Calculated properties

We ran PBE0-D3(BJ) on r2SCAN+rVV10 geometries on the reaction Si-O + HF → Si-F + H-O of one molecule with one Si-O bond in densified amorphous SiO2 (mean over 3 typical bonds) (remark: barely checked against measurements; the glass is a bond-switching model; probably about 0.2 eV too low, to judge by coupled cluster on molecules; at some sites the attacked bond doesn't fully break) and found that its energy of the activated complex relative to the free gas and the bare glass is 1.24 eV and its activation energy relative to the molecule's lowest-energy state next to the bond is 1.01 eV.
We ran rev-vdW-DF2//r2SCAN+rVV10 on the reaction O-H* + Ru(tmm)(CO)3 → O-Ru(CO)3(tmm·H)* (Ru(tmm)(CO)3 = tricarbonyl(trimethylenemethane)ruthenium) at a full inhibitor layer of acetic acid (bound by AcOH + OH* → C2H3O2* + H2O; 3.8 per nm²), less one molecule per cell, on disordered RuO2 layer on Ru(0001), with 3.8 OH per nm² (a model of ruthenium's native oxide) (1.57 nm² of surface per supercell) (remark: not checked against measurements; its electronic state is in doubt; one patch of a glass that a learned potential made; other bonds change too; the reference layer relaxed to a lower form) and found that its ETS − E(separated reactants) is 0.60 eV, its activation barrier from the adsorbed state is 1.21 eV, its ΔETS, inhibited minus uninhibited surface, each at its best site is 0.49 eV and its final-state energy with products adsorbed, relative to reactants at infinite separation is 0.05 eV.
When the reaction Hf(NMe2)4 → C8H23HfN4* + H* (by C-H scission; Hf(NMe2)4 = tetrakis(dimethylamido)hafnium) at a full inhibitor layer of benzenethiol (bound by PhSH → C6H5* + S* + ½ H2; 1.9 per nm²), less one molecule per cell, on clean Ru(0001) (1.57 nm² of surface per supercell) is calculated with r2SCAN+rVV10 (remark: not checked against measurements), the ETS − E(separated reactants) is -1.30 eV, the activation barrier from the adsorbed state is 0.50 eV, the ΔETS, inhibited minus uninhibited surface, each at its best site is 2.28 eV and the final-state energy with products adsorbed, relative to reactants at infinite separation is -2.28 eV.
When the reaction O-H* + Ru(EtCp)2 → O-Ru(EtCp)* + EtCpH (Ru(EtCp)2 = bis(ethylcyclopentadienyl)ruthenium) at a full inhibitor layer of butylphosphonic acid (bound by BuPO3H2 + OH* → PC4H10O3* + H2O; 5.4 per nm²), less one molecule per cell, on amorphous Al2O3 surface with an OH density of 7.2 nm⁻² (1.11 nm² of surface per supercell) is calculated with HSE06-D3(BJ)//r2SCAN+rVV10 (remark: not checked against measurements; a structure isn't fully relaxed; from a constrained structure, not a true saddle; one patch of a glass that a learned potential made; the reference layer relaxed to a lower form; the slab has a lower form), the ETS − E(separated reactants) is 5.69 eV, the activation barrier from the adsorbed state is 6.50 eV and the ΔETS, inhibited minus uninhibited surface, each at its best site is 4.74 eV.
We ran r2SCAN on r2SCAN+rVV10 geometries on the reaction Si-C + H2 → Si-H + H-C of one molecule with one Si-C bond in silicon oxycarbide (amorphous, 9 at% C, 0 at% H, model formula Si42C10O64) (at one 2.05 Å Si–C bond selected for a low transition-state energy, attacked Si coordinated by 2 O and 2 C, leaving C by 4 Si at 100°, 101° and 113° to that bond) (remark: barely checked against measurements; the glass is a bond-switching model; other bonds change too; probably about 0.2 eV too low, to judge by coupled cluster on molecules) and found that its energy of the activated complex relative to the free gas and the bare glass is 1.55 eV and its activation energy relative to the molecule's lowest-energy state next to the bond is 1.58 eV.
When the reaction Si-O + NH3 → Si-NH2 + H-O of one molecule with one Si-O bond in borophosphosilicate glass with a 3:2:14 molar ratio of boron to phosphorus to silicon (model composition Si28B6P4O75) (one representative site, d(Si–O) = 1.64 Å, ∠Si–O–Si = 128°, attacked Si bound to 4 O, leaving O to 2 Si) is calculated with rev-vdW-DF2 on r2SCAN+rVV10 geometries (remark: barely checked against measurements; the glass is a bond-switching model; probably about 0.2 eV too low, to judge by coupled cluster on molecules), the energy of the activated complex relative to the free gas and the bare glass is 1.59 eV.
We ran PBE0-D3(BJ) on r2SCAN+rVV10 geometries on the reaction Si-H + H2O → Si-OH + H2 of one molecule with one Si-H bond in a-Si:H (10% H, H12Si108 cell) (at one 1.5 Å bond picked for a low transition state, with the attacked Si bonded to H at 1.50, Si at 2.32, Si at 2.37 and Si at 2.38 Å, and the leaving H to 1 Si) (remark: barely checked against measurements; a learned potential made the glass; other bonds change too; some cells of the glass have a lower form; probably about 0.2 eV too low, to judge by coupled cluster on molecules) and found that its energy of the activated complex relative to the free gas and the bare glass is 1.48 eV.
When the reaction [C4H9O3P]H* + MoCl5 → [C4H9O3P]MoCl4* + HCl at a full inhibitor layer of butylphosphonic acid (bound by BuPO3H2 + OH* → PC4H10O3* + H2O; 5.6 per nm²) on OH-covered Cu2O(100) (5.6 bridging OH per nm²), a model for native Cu oxide (1.43 nm² of surface per supercell) is calculated with r2SCAN+rVV10 (remark: not checked against measurements; from a constrained structure, not a true saddle), the ETS − E(separated reactants) is 3.93 eV.
When the reaction N-H* + Hf(NMe2)4 → N-Hf(NMe2)3* + HNMe2 (Hf(NMe2)4 = tetrakis(dimethylamido)hafnium) at a full inhibitor layer of pivalic acid (bound by tBuCOOH + NH2* → C5H9O2* + NH3; 3.4 per nm²) on amorphous Si3N4 with 4.3 NH2 and 4.3 NH per nm² (1.16 nm² cell) is calculated with ωB97M-V//r2SCAN+rVV10 (remark: not checked against measurements; from a constrained structure, not a true saddle; its edge-sharing tetrahedra may be unusually reactive; one patch of a glass that a learned potential made; the slab has a lower form), the ETS − E(separated reactants) is 8.22 eV, the activation barrier from the adsorbed state is 8.98 eV and the ΔETS, inhibited minus uninhibited surface, each at its best site is 9.21 eV.
We ran PBE0-D3(BJ) on r2SCAN+rVV10 geometries on the reaction Si-N + NH3 → Si-NH2 + H-N of one molecule with one Si-N bond in amorphous Si36N22C28H54 (SiCN:H, [H] = 39 at.%) (site-averaged over 3 representative bonds) (remark: barely checked against measurements; the glass is a bond-switching model; probably about 0.2 eV too low, to judge by coupled cluster on molecules; at some sites the attacked bond doesn't fully break; at some sites a higher saddle may lie on the way) and found that its energy of the activated complex relative to the free gas and the bare glass is 2.30 eV and its activation energy relative to the molecule's lowest-energy state next to the bond is 2.49 eV.
We ran r2SCAN+rVV10 on the reaction O-H* + MoCl5 → O-MoCl4* + HCl at a full inhibitor layer of 3-hexyne (bound by hexyne + H* → C6H11*; 2.5 per nm²) on amorphous HfO2 surface with an OH density of 6.7 nm⁻² (1.19 nm² of surface per supercell) (remark: not checked against measurements; an unconfirmed saddle; one patch of a glass that a learned potential made) and found that its ETS − E(separated reactants) is -0.25 eV and its ΔETS, inhibited minus uninhibited surface, each at its best site is 1.70 eV.
We ran rev-vdW-DF2//r2SCAN+rVV10 on the reaction Mo(NMe2)4 → Mo(NMe2)3* + NMe2* (Mo(NMe2)4 = tetrakis(dimethylamido)molybdenum) at a full inhibitor layer of acetylacetone (enol) (bound by Hacac → C5H7O2* + ½ H2; 2.7 per nm²) on clean W(110) (1.48 nm² of surface per supercell) (remark: not checked against measurements; a structure isn't fully relaxed; from a constrained structure, not a true saddle; its electronic state is in doubt; the inhibitors move aside, over an unknown barrier) and found that its ETS − E(separated reactants) is 5.21 eV, its activation barrier from the adsorbed state is 5.86 eV and its ΔETS, inhibited minus uninhibited surface, each at its best site is 9.45 eV.
We ran r2SCAN+rVV10 on the reaction [C4H9O3P]H* + RuCp2 → [C4H9O3P]Ru(C5H5)* + CpH (RuCp2 = bis(cyclopentadienyl)ruthenium) at a full inhibitor layer of butylphosphonic acid (bound by BuPO3H2 → PC4H10O3* + ½ H2; 5.6 per nm²), less one molecule per cell, on clean TiN(100) surface (1.78 nm² of surface per supercell) (remark: not checked against measurements) and found that its ETS − E(separated reactants) is 2.29 eV, its activation barrier from the adsorbed state is 2.90 eV, its final-state energy with products adsorbed, relative to reactants at infinite separation is 2.22 eV and its reaction energy including product desorption, relative to the separated reactants is 2.24 eV.
When the reaction Si-O + H2O → Si-OH + H-O of one molecule with one Si-O bond in glassy MgSiO3 (one representative bond, r = 1.61 Å, attacked atom Si (neighbors O ×4), leaving atom O (neighbors Si ×1, Mg ×3, angles to the bond 82°/99°/113°)) is calculated with PBE0-D3(BJ) on r2SCAN+rVV10 geometries (remark: barely checked against measurements; a learned potential made the glass; other bonds change too; probably about 0.2 eV too low, to judge by coupled cluster on molecules; the search is unsure in glasses with a metal; the attacked bond doesn't fully break), the energy of the activated complex relative to the free gas and the bare glass is 1.49 eV.
We ran rev-vdW-DF2 on r2SCAN+rVV10 geometries on the reaction Ge-O + HF → Ge-F + H-O of one molecule with one Ge-O bond in amorphous GeO2 (mean over 3 typical bonds) (remark: barely checked against measurements; a learned potential made the glass; probably about 0.2 eV too low, to judge by coupled cluster on molecules; at some sites the attacked bond doesn't fully break) and found that its energy of the activated complex relative to the free gas and the bare glass is 0.49 eV and its activation energy relative to the molecule's lowest-energy state next to the bond is 0.88 eV.
We ran rev-vdW-DF2//r2SCAN+rVV10 on the reaction MoCl5 → MoCl4* + Cl* at a full inhibitor layer of ethanol (bound by EtOH → C2H5O* + ½ H2; 4.2 per nm²) on bare Pt(111) (1.67 nm² cell) (remark: not checked against measurements; from a constrained structure, not a true saddle; the reference layer relaxed to a lower form) and found that its ETS − E(separated reactants) is -0.48 eV, its activation barrier from the adsorbed state is 0.31 eV and its ΔETS, inhibited minus uninhibited surface, each at its best site is 1.88 eV.
We ran PBE0-D3(BJ) on r2SCAN+rVV10 geometries on the reaction Si-C + H2 → Si-H + H-C of one molecule with one Si-C bond in Si28B24N54C8H10 model of amorphous SiBCN with 8 at.% hydrogen (at one 1.77 Å bond picked for a low transition state and for a low product, with the attacked Si bonded to 2 N and 1 C, and the leaving C to 1 B and 2 Si at angles of 110° and 117° to the bond) (remark: barely checked against measurements; the glass is a bond-switching model; other bonds change too; this glass's gap and easiest reactions may be those of defects; probably about 0.2 eV too low, to judge by coupled cluster on molecules; the attacked bond doesn't fully break) and found that its energy of the activated complex relative to the free gas and the bare glass is 0.79 eV and its activation energy relative to the molecule's lowest-energy state next to the bond is 0.95 eV.
When the reaction O-[C3H9Si]* + Hf(NMe2)4 → O-Hf(NMe2)3* + [C3H9Si]NMe2 (Hf(NMe2)4 = tetrakis(dimethylamido)hafnium) at a full inhibitor layer of (dimethylamino)trimethylsilane (bound by SiMe3(NMe2) + H* → SiC3H9* + C2H7N; 3.4 per nm²), less one molecule per cell, on amorphous TiO2 surface with an OH density of 4.1 nm⁻² (1.46 nm² of surface per supercell) is calculated with r2SCAN+rVV10 (remark: not checked against measurements; an unconfirmed saddle; one patch of a glass that a learned potential made), the ETS − E(separated reactants) is 0.94 eV and the activation barrier from the adsorbed state is 1.90 eV.
We ran r2SCAN+rVV10 on the reaction [C5H14NSi]* + Ru(EtCp)2 → EtCp* + [C5H14NSi]Ru(EtCp)* (Ru(EtCp)2 = bis(ethylcyclopentadienyl)ruthenium) at a full inhibitor layer of (dimethylamino)trimethylsilane (bound by SiMe3(NMe2) → SiC5H14N* + ½ H2; 2.0 per nm²) on bare Co(0001) (1.47 nm² cell) (remark: not checked against measurements; a structure isn't fully relaxed; from a constrained structure, not a true saddle) and found that its ETS − E(separated reactants) is 2.33 eV and its activation barrier from the adsorbed state is 3.22 eV.
We ran rev-vdW-DF2 on r2SCAN+rVV10 geometries on the reaction Si-O + HBr → Si-Br + H-O of one molecule with one Si-O bond in glassy Si2N2O (site selected as typical, Si–O distance 1.63 Å, first shell of 2 O and 2 N for the attacked Si and 2 Si for the leaving O, Si–O–Si = 135°) (remark: barely checked against measurements; a learned potential made the glass; probably about 0.2 eV too low, to judge by coupled cluster on molecules; the highest of 2 saddles) and found that its energy of the activated complex relative to the free gas and the bare glass is 3.54 eV and its activation energy relative to the molecule's lowest-energy state next to the bond is 0.27 eV.
We ran r2SCAN+rVV10 on the reaction Mo(NtBu)2(NMe2)2 → Mo(NtBu)2(NMe2)* + NMe2* (Mo(NtBu)2(NMe2)2 = bis(tert-butylimido)bis(dimethylamido)molybdenum) at a full inhibitor layer of ethanol (bound by EtOH → C2H5O* + ½ H2; 5.9 per nm²), less one molecule per cell, on clean Mo(110) (1.54 nm² of surface per supercell) (remark: not checked against measurements; a lower path may exist; from a constrained structure, not a true saddle; the inhibitors move aside, over an unknown barrier; the reference layer relaxed to a lower form) and found that its ETS − E(separated reactants) is 1.51 eV, its activation barrier from the adsorbed state is 2.28 eV and its ΔETS, inhibited minus uninhibited surface, each at its best site is 6.17 eV.
When the reaction MoO2Cl2 → MoO2Cl* + Cl* at a full inhibitor layer of butanal (bound by butanal → C4H7O* + H*; 3.8 per nm²), less one molecule per cell, on clean (001) surface of C54-TiSi2 (1.57 nm² of surface per supercell) is calculated with optB88-vdW//r2SCAN+rVV10 (remark: not checked against measurements; an unconfirmed saddle; the inhibitors move aside, over an unknown barrier; the slab has a lower form), the ETS − E(separated reactants) is -2.30 eV and the activation barrier from the adsorbed state is 0.84 eV.
When the reaction Ru(EtCp)2 → C14H17Ru* + H* (by C-H scission; Ru(EtCp)2 = bis(ethylcyclopentadienyl)ruthenium) at a full inhibitor layer of hexafluoroacetylacetone (enol) (bound by Hhfac → C5HO2F6* + ½ H2; 2.7 per nm²), less one molecule per cell, on clean Cu(111) (1.48 nm² of surface per supercell) is calculated with r2SCAN+rVV10 (remark: not checked against measurements; an unconfirmed saddle; the inhibitors move aside, over an unknown barrier), the ETS − E(separated reactants) is 0.29 eV, the activation barrier from the adsorbed state is 1.72 eV and the ΔETS, inhibited minus uninhibited surface, each at its best site is 0.33 eV.
When the reaction P=O + HF → P(F)-OH of one molecule with one P=O bond in phosphosilicate glass with one P to eight Si (modelled as Si32P4O74) (mean over 3 typical bonds) is calculated with PBE0-D3(BJ) on r2SCAN+rVV10 geometries (remark: barely checked against measurements; the glass is a bond-switching model; probably about 0.2 eV too low, to judge by coupled cluster on molecules), the energy of the activated complex relative to the free gas and the bare glass is 0.70 eV and the activation energy relative to the molecule's lowest-energy state next to the bond is 1.32 eV.